DFT results

When an O atom (bonded to 2 In and 2 Zn at 1.97 to 2.17 Å) in amorphous InGaZnO4 (defect-free, quenched sample 4) is calculated with r2SCAN with semicore states (remark: such values missed their lab check; a learned potential made the glass), the quadrupole coupling C_Q of ¹⁷O is 3.32 MHz.